First-principles data

DFT (r2SCAN) run on chromium cobalt arsenide CrCo₅As (P4/mmm) finished: field gradient Vzz (Cr) = -0.43 ×10²¹ V/m², field gradient's asymmetry (Cr) = 0.00, quadrupole coupling size (Cr) = 1.56 MHz, highest NQR line (Cr) = 0.779 MHz, field gradient Vzz (As) = 5.73 ×10²¹ V/m², field gradient's asymmetry (As) = 0.00
DFT (r2SCAN) run on CuAlTeSe (I2₁2₁2₁) finished: elastic constant (C11) = 84.0 GPa, elastic constant (C12) = 48.5 GPa, elastic constant (C13) = 50.4 GPa, elastic constant (C22) = 88.4 GPa, elastic constant (C23) = 50.8 GPa, elastic constant (C33) = 86.9 GPa
DFT (r2SCAN) run on Ti-Ni-Pt compound Ti₃Ni₃Pt₂ (Pmmm) finished: nearest neighbours (Ti–Ni) = 2.58 Å, nearest neighbours (Ni–Pt) = 2.63 Å
r2SCAN+U run on aluminum chromium niobium oxide AlCrNbO₆ (P4₂nm) finished: electron density of states mass = 7.2 m_e, effective density of conduction states at 300 K = 4.9e+20 per cm³, distance to the next conduction band of its spin = 0.00 eV, distance to the conduction bottom of the other spin = 1.68 eV, hole mass = 2.3 m_e, hole density of states mass = 1.9 m_e
DFT (r2SCAN) run on Mg2Ag4In3 (R-3m) finished: unscreened plasma energy of free electrons = 6.38 eV, least unscreened plasma energy over polarisations = 6.28 eV, lowest plasmon = 9.93 eV, plasmonic quality −ε1/ε2 at 633 nm = 0.45, sunlight absorbed by an opaque piece = 30 %, daylight through a 10 nm film = 17 %
hybrid DFT (HSE06) run on copper cobalt palladium selenide CuCo₃Pd₂Se₈ (R3m) finished: calculated band gap = 0.00 eV
DFT (r2SCAN) run on strontium copper scandium sulfide SrCuScS₃ (P2₁/m) finished: mean Bader charge (Sr) = 1.54 e, mean Bader charge (Cu) = 0.41 e, mean Bader charge (Sc) = 1.87 e, mean Bader charge (S) = -1.27 e
DFT (r2SCAN) run on calcium gold phosphide CaAuP (P6₃/mmc) finished: mean Bader charge (Ca) = 1.48 e, mean Bader charge (Au) = -0.67 e, mean Bader charge (P) = -0.81 e
DFT (r2SCAN) run on neptunium silicide NpSi₂ (I4₁/amd) finished: calculated band gap = 0.00 eV
r2SCAN+rVV10 shifted to the HSE06 gap run on MnTiS4 (C2/m) finished: refractive index at long wavelengths = 3.84, electronic permittivity = 14.7, refractive index at 589 nm = 3.70, birefringence at long wavelengths = 1.139, birefringence at 589 nm = 0.382, onset of direct absorption at 1 per μm = 1.03 eV
DFT (r2SCAN) run on thorium chromium boride ThCr₂B₆ (Immm) finished: energy of formation = -0.56 eV/atom
DFT (r2SCAN) run on Ca-Rh-Cu compound Ca₄RhCu (C2/c) finished: plasma frequency = 2.69 eV, rms Fermi velocity = 3.73 ×10⁵ m/s, resistivity times mean free path = 27.1 ×10⁻¹⁶ Ω m², lowest plasma frequency = 2.49 eV, highest plasma frequency = 3.03 eV, resistivity times mean free path along best axis = 22.0 ×10⁻¹⁶ Ω m²
DFT (r2SCAN) run on Ti-Ru-Ir-Pt compound TiRuIrPt (Pmmm) (remark: metallic, and in good metals electrons carry most of the heat) finished: electronic thermal conductivity by Wiedemann Franz at 300 K = 45 W/(m K), bulk over shear modulus = 1.72, longitudinal sound speed = 5.73 km/s, transverse sound speed = 3.28 km/s, mean sound speed = 3.64 km/s, Debye temperature = 446 K, minimum lattice thermal conductivity = 1.2 W/(m K)
r2SCAN+rVV10 run on C₃₂H₂₈N₂S₄ (P-1) finished: electron mass (at 4° from b) = 4.7 m_e, electron mass (at 13° from the normal to the bc plane) = 27 m_e
hybrid DFT (HSE06) run on Mg(VO)₂(PO₄)₂ (C2/m) finished: calculated band gap = 3.73 eV
DFT (r2SCAN) run on Y-Pt-Sn compound YPt₆Sn (P4/mmm) finished: unscreened plasma energy of free electrons = 3.81 eV, least unscreened plasma energy over polarisations = 3.72 eV, lowest plasmon = 13.21 eV, sunlight absorbed by an opaque piece = 43 %, daylight through a 10 nm film = 16 %, width of hyperbolic range = 0.00 eV
DFT (r2SCAN) run on zirconium niobium gold carbide Zr₄Nb₂Au₃C₃ (C2/c) finished: nearest neighbours (Nb–C) = 2.16 Å, nearest neighbours (Zr–C) = 2.32 Å, nearest neighbours (Au–Au) = 2.92 Å
r2SCAN shifted to the HSE06 gap with spin–orbit coupling run on barium platinum hydride BaPtH₄ (Immm) finished: refractive index at long wavelengths = 2.16, electronic permittivity = 4.65, refractive index at 589 nm = 2.28, birefringence at long wavelengths = 0.108, birefringence at 589 nm = 0.207, Abbe number = 11
DFT (r2SCAN) run on cesium neodymium tantalum oxide CsNdTa₂O₇ (P4/mmm) finished: bulk over shear modulus = 1.74, longitudinal sound speed = 4.56 km/s, transverse sound speed = 2.60 km/s, mean sound speed = 2.89 km/s, Debye temperature = 345 K, minimum lattice thermal conductivity = 0.87 W/(m K)
hybrid DFT (HSE06) run on LiSiBO4 (I-4) finished: calculated least direct gap = 9.09 eV, calculated band gap with spin-orbit coupling = 8.59 eV
r2SCAN shifted to the HSE06 gap run on strontium palladium gallium oxide Sr₃PdGa₁₀O₂₀ (C2/m) finished: refractive index at long wavelengths = 1.85, electronic permittivity = 3.43, refractive index at 589 nm = 1.89, birefringence at long wavelengths = 0.070, birefringence at 589 nm = 0.080, Abbe number = 30
DFT (r2SCAN) run on Sc5CO5 (C2/m) finished: wavelength (dip in reflectance) = 720 nm, reflectance (dip in reflectance) = 6 %
DFT (r2SCAN) run on Ni-Pt-Zn compound Ni₂PtZn₄ (I4/mmm) finished: width of hyperbolic range = 0.00 eV, mean interband ε2 from 800 to 2500 nm = 34
r2SCAN+rVV10 run on potassium cerium sulfide KCe₃S₆ (P2₁/m) finished: plasma frequency = 0.21 eV, rms Fermi velocity = 0.17 ×10⁵ m/s, resistivity times mean free path = 207 ×10⁻¹⁶ Ω m², lowest plasma frequency = 0.02 eV, highest plasma frequency = 0.36 eV, resistivity times mean free path along best axis = 74.7 ×10⁻¹⁶ Ω m²
DFT (r2SCAN) run on Mo2Fe3B2 (Cmmm) finished: mean Bader basin volume (Mo) = 12.9 Å³, mean Bader basin volume (Fe) = 12.2 Å³, mean Bader basin volume (B) = 7.7 Å³
r2SCAN+rVV10 run on K2TlPbBr6 (P21/c) finished: electrons per atom (filled shells, K 3p) = 6.0, band centre from the Fermi level (filled shells, K 3p) = -13.02 eV, electrons per atom (filled shells, Tl 6s) = 1.6, band centre from the Fermi level (filled shells, Tl 6s) = -4.59 eV, electrons per atom (filled shells, Tl 6p) = 1.2, electrons per atom (filled shells, Pb 6s) = 1.9
DFT (r2SCAN) run on yttrium manganese silicide Y₂Mn₃Si₅ (Cm) finished: mean Bader charge (Y) = 1.66 e, mean Bader charge (Mn) = -0.02 e, mean Bader charge (Si) = -0.65 e
DFT (r2SCAN) run on Zr-Ni-Al compound ZrNi₄Al (F-43m) finished: states at the Fermi level per eV per atom of its element (Zr 4d) = 0.45, states at the Fermi level per eV per atom of its element (Ni 3d) = 0.76, states at the Fermi level per eV per atom of its element (Al 3p) = 0.57
hybrid DFT (HSE06) run on C₆H₄Br₂O (P2₁/c) finished: calculated band gap = 4.62 eV
DFT (r2SCAN) run on Mn-Ni-Cu compound MnNi₄Cu (P2₁/m) finished: site moments (Mn) = 3.58 μB, site moments (Cu) = 0.06 μB
DFT (r2SCAN) run on V3Ni2Pd2As4 (Pm) finished: mean Bader basin volume (V) = 10.8 Å³, mean Bader basin volume (Ni) = 12.1 Å³, mean Bader basin volume (Pd) = 17.3 Å³, mean Bader basin volume (As) = 19.0 Å³
DFT (r2SCAN) run on lanthanum palladium indium antimonide La₂Pd₄InSb₃ (P-4m2) finished: interband ε2 (3 eV) = 9.7, interband ε2 (5 eV) = 7.8